{"formula": "K2Pu2O7", "sg": "P2_1/m, no. 11", "xc": "r2SCAN+U", "n(O 2p) per atom summed over filled states": 4.5, "occupied O 2p band centre relative to the VBM [eV]": -3.07}
{"formula": "K3In2As3", "sg": "Cmce", "xc": "r2SCAN+rVV10", "n(K 3p) per atom summed over filled states": 6.0, "occupied K 3p band centre relative to the VBM [eV]": -14.45, "n(In 5s) per atom summed over filled states": 1.1, "occupied In 5s band centre relative to the VBM [eV]": -5.53, "n(In 5p) per atom summed over filled states": 1.8, "n(As 4s) per atom summed over filled states": 1.6}
{"formula": "Ti2Zn3In3", "sg": "Pmmm, no. 47", "xc": "DFT-r2SCAN", "n(In 5p) per atom summed over filled states": 2.7, "occupied In 5p band center relative to the Fermi level [eV]": -3.64}
{"formula": "CaMg3In2", "sg": "C2/m", "xc": "DFT-r2SCAN", "n(In 5s) per atom summed over filled states": 1.5, "occupied In 5s band center relative to the Fermi level [eV]": -5.72, "n(In 5p) per atom summed over filled states": 3.4, "occupied In 5p band center relative to the Fermi level [eV]": -2.28}
{"formula": "Ba2InSn3", "sg": "Cm, no. 8", "xc": "DFT-r2SCAN", "n(Sn 5s) per atom summed over filled states": 1.5, "occupied Sn 5s band center relative to the Fermi level [eV]": -7.31, "n(Sn 5p) per atom summed over filled states": 3.1, "occupied Sn 5p band center relative to the Fermi level [eV]": -2.27}
{"formula": "Sr2OI2", "sg": "Ibam", "xc": "r2SCAN+rVV10", "n(O 2p) per atom summed over filled states": 5.4, "occupied O 2p band centre relative to the VBM [eV]": -0.70, "n(I 5p) per atom summed over filled states": 5.7, "occupied I 5p band centre relative to the VBM [eV]": -1.67}
{"formula": "CsNaCoI4", "sg": "P2_1/m, no. 11", "xc": "r2SCAN+U+rVV10", "n(Cs 5p) per atom summed over filled states": 6.0, "occupied Cs 5p band centre relative to the VBM [eV]": -7.50, "n(Co 3d) per atom summed over filled states": 7.4, "occupied Co 3d band centre relative to the VBM [eV]": -3.59, "n(I 5p) per atom summed over filled states": 5.6, "occupied I 5p band centre relative to the VBM [eV]": -1.28}
{"formula": "ZnGa4Sn", "sg": "C2/m, no. 12", "xc": "DFT-r2SCAN", "n(Zn 3d) per atom summed over filled states": 9.9, "occupied Zn 3d band center relative to the Fermi level [eV]": -7.87, "n(Ga 4s) per atom summed over filled states": 1.3, "occupied Ga 4s band center relative to the Fermi level [eV]": -5.74, "n(Ga 4p) per atom summed over filled states": 2.0, "occupied Ga 4p band center relative to the Fermi level [eV]": -3.96}
{"formula": "Sc5S6", "sg": "C2/m, no. 12", "xc": "DFT-r2SCAN", "n(Sc 3d) per atom summed over filled states": 1.8, "n(S 3p) per atom summed over filled states": 4.8, "occupied S 3p band center relative to the Fermi level [eV]": -4.87}
{"formula": "MoSe6ICl6", "sg": "P-1, no. 2", "xc": "r2SCAN+U+rVV10", "n(Mo 4d) per atom summed over filled states": 4.4, "n(Se 4p) per atom summed over filled states": 3.9, "occupied Se 4p band centre relative to the VBM [eV]": -2.95, "n(I 5p) per atom summed over filled states": 4.9, "occupied I 5p band centre relative to the VBM [eV]": -1.82, "n(Cl 3p) per atom summed over filled states": 5.3}
{"formula": "Ba2MgC6O6N6", "sg": "R-3, no. 148", "xc": "DFT-r2SCAN", "n(N 2p) per atom summed over filled states": 3.9, "occupied N 2p band centre relative to the VBM [eV]": -3.13}
{"formula": "HfNbZn2", "sg": "P4/mmm, no. 123", "xc": "DFT-r2SCAN", "n(Hf 5d) per atom summed over filled states": 3.5, "occupied Hf 5d band center relative to the Fermi level [eV]": -1.99, "n(Nb 4d) per atom summed over filled states": 4.8, "occupied Nb 4d band center relative to the Fermi level [eV]": -1.65, "n(Zn 3d) per atom summed over filled states": 9.9, "occupied Zn 3d band center relative to the Fermi level [eV]": -7.24}
{"formula": "Ba2MgAu3In4", "sg": "P-4m2", "xc": "DFT-r2SCAN", "n(In 5p) per atom summed over filled states": 2.6, "occupied In 5p band center relative to the Fermi level [eV]": -2.26}
{"formula": "BaSc2As2", "sg": "I4/mmm", "xc": "r2SCAN+rVV10", "n(Ba 5p) per atom summed over filled states": 6.0, "occupied Ba 5p band center relative to the Fermi level [eV]": -14.40, "n(Sc 3d) per atom summed over filled states": 1.9, "occupied Sc 3d band center relative to the Fermi level [eV]": -2.10, "n(As 4s) per atom summed over filled states": 1.7, "occupied As 4s band center relative to the Fermi level [eV]": -11.06}
{"formula": "Cu2HfTe3", "sg": "C2/m, no. 12", "xc": "DFT-r2SCAN", "n(Cu 3d) per atom summed over filled states": 9.8, "occupied Cu 3d band centre relative to the VBM [eV]": -2.96, "n(Hf 5d) per atom summed over filled states": 3.0, "n(Te 5s) per atom summed over filled states": 1.8, "occupied Te 5s band centre relative to the VBM [eV]": -11.77, "n(Te 5p) per atom summed over filled states": 4.5}
{"formula": "Rh2(SO4)3", "sg": "R-3, no. 148", "xc": "DFT-r2SCAN", "n(Rh 4d) per atom summed over filled states": 7.3, "occupied Rh 4d band centre relative to the VBM [eV]": -2.03, "n(S 3p) per atom summed over filled states": 1.2, "occupied S 3p band centre relative to the VBM [eV]": -7.53, "n(O 2p) per atom summed over filled states": 4.8, "occupied O 2p band centre relative to the VBM [eV]": -4.37}
{"formula": "Cm2CF2", "sg": "P-3m1, no. 164", "xc": "DFT-r2SCAN", "n(F 2p) per atom summed over filled states": 5.5, "occupied F 2p band centre relative to the VBM [eV]": -6.55}
{"formula": "PtSnGe", "sg": "F-43m, no. 216", "xc": "DFT-r2SCAN", "n(Pt 5d) per atom summed over filled states": 9.0, "occupied Pt 5d band center relative to the Fermi level [eV]": -4.27, "n(Sn 5s) per atom summed over filled states": 1.4, "occupied Sn 5s band center relative to the Fermi level [eV]": -7.81, "n(Sn 5p) per atom summed over filled states": 2.4, "occupied Sn 5p band center relative to the Fermi level [eV]": -4.37}
{"formula": "Zr6VRu5", "sg": "Immm", "xc": "DFT-r2SCAN", "n(Zr 4d) per atom summed over filled states": 2.9, "occupied Zr 4d band center relative to the Fermi level [eV]": -2.74, "n(V 3d) per atom summed over filled states": 3.8, "occupied V 3d band center relative to the Fermi level [eV]": -1.86, "n(Ru 4d) per atom summed over filled states": 7.4, "occupied Ru 4d band center relative to the Fermi level [eV]": -2.75}
{"formula": "CaBi2Al2O7", "sg": "R32", "xc": "DFT-r2SCAN", "n(Al 3p) per atom summed over filled states": 0.7, "occupied Al 3p band centre relative to the VBM [eV]": -2.94, "n(Bi 6s) per atom summed over filled states": 1.6, "occupied Bi 6s band centre relative to the VBM [eV]": -7.76, "n(Bi 6p) per atom summed over filled states": 1.5, "occupied Bi 6p band centre relative to the VBM [eV]": -2.80}
{"formula": "Y2Rh12As7", "sg": "P-3, no. 147", "xc": "DFT-r2SCAN", "n(As 4p) per atom summed over filled states": 3.4, "occupied As 4p band center relative to the Fermi level [eV]": -5.20}
{"formula": "Na3Y2USe6", "sg": "C2/m, no. 12", "xc": "r2SCAN+rVV10", "n(Y 4d) per atom summed over filled states": 1.8, "n(U 6d) per atom summed over filled states": 2.0, "n(U 5f) per atom summed over filled states": 3.2, "occupied U 5f band centre relative to the VBM [eV]": -0.20, "n(Se 4p) per atom summed over filled states": 4.8, "occupied Se 4p band centre relative to the VBM [eV]": -3.54}
{"formula": "TiVCAs", "sg": "P-3m1, no. 164", "xc": "DFT-r2SCAN", "n(Ti 3d) per atom summed over filled states": 2.9, "occupied Ti 3d band center relative to the Fermi level [eV]": -2.87, "n(V 3d) per atom summed over filled states": 3.9, "occupied V 3d band center relative to the Fermi level [eV]": -2.84, "n(C 2p) per atom summed over filled states": 3.4, "occupied C 2p band center relative to the Fermi level [eV]": -4.01}
{"formula": "K3IrH6", "sg": "Fm-3m, no. 225", "xc": "DFT-r2SCAN", "n(K 3p) per atom summed over filled states": 6.0, "occupied K 3p band centre relative to the VBM [eV]": -13.25, "n(Ir 5d) per atom summed over filled states": 8.1, "occupied Ir 5d band centre relative to the VBM [eV]": -0.96, "n(H 1s) per atom summed over filled states": 1.3, "occupied H 1s band centre relative to the VBM [eV]": -2.28}
{"formula": "Ca6Ag5Zn", "sg": "Cmmm, no. 65", "xc": "DFT-r2SCAN", "n(Ag 4d) per atom summed over filled states": 9.9, "occupied Ag 4d band center relative to the Fermi level [eV]": -5.00, "n(Zn 3d) per atom summed over filled states": 10, "occupied Zn 3d band center relative to the Fermi level [eV]": -7.25}
{"formula": "La2AsS", "sg": "P4/mmm, no. 123", "xc": "r2SCAN+rVV10", "n(La 5d) per atom summed over filled states": 2.0, "n(La 4f) per atom summed over filled states": 0.2, "occupied La 4f band center relative to the Fermi level [eV]": -2.34, "n(As 4s) per atom summed over filled states": 1.4, "occupied As 4s band center relative to the Fermi level [eV]": -10.53, "n(As 4p) per atom summed over filled states": 3.7}
{"formula": "Rb2BO2(OH)", "sg": "Pnma, no. 62", "xc": "DFT-r2SCAN", "n(O 2p) per atom summed over filled states": 5.1, "occupied O 2p band centre relative to the VBM [eV]": -2.43}
{"formula": "TiV5C4", "sg": "C2/m, no. 12", "xc": "DFT-r2SCAN", "n(Ti 3d) per atom summed over filled states": 2.9, "n(V 3d) per atom summed over filled states": 3.8, "occupied V 3d band center relative to the Fermi level [eV]": -2.50, "n(C 2p) per atom summed over filled states": 3.3, "occupied C 2p band center relative to the Fermi level [eV]": -4.29}
{"formula": "Ce2Fe2O3S2", "sg": "I4/mmm, no. 139", "xc": "DFT-r2SCAN", "n(O 2p) per atom summed over filled states": 4.8, "occupied O 2p band center relative to the Fermi level [eV]": -4.79, "n(S 3p) per atom summed over filled states": 4.8, "occupied S 3p band center relative to the Fermi level [eV]": -3.90}
{"formula": "NaEuCoH6", "sg": "F-43m", "xc": "DFT-r2SCAN", "n(Eu 5d) per atom summed over filled states": 1.5, "occupied Eu 5d band center relative to the Fermi level [eV]": -4.71, "n(Eu 4f) per atom summed over filled states": 6.8, "occupied Eu 4f band center relative to the Fermi level [eV]": -0.12, "n(Co 3d) per atom summed over filled states": 7.9, "occupied Co 3d band center relative to the Fermi level [eV]": -2.96}
{"formula": "YFeRuSi2", "sg": "I-4m2, no. 119", "xc": "DFT-r2SCAN", "n(Si 3p) per atom summed over filled states": 3.0, "occupied Si 3p band center relative to the Fermi level [eV]": -3.66}
{"formula": "CsNbSe3", "sg": "Cmc2_1, no. 36", "xc": "r2SCAN+rVV10", "n(Cs 5p) per atom summed over filled states": 6.0, "occupied Cs 5p band centre relative to the VBM [eV]": -8.18, "n(Nb 4d) per atom summed over filled states": 3.9, "n(Se 4p) per atom summed over filled states": 4.5, "occupied Se 4p band centre relative to the VBM [eV]": -2.48}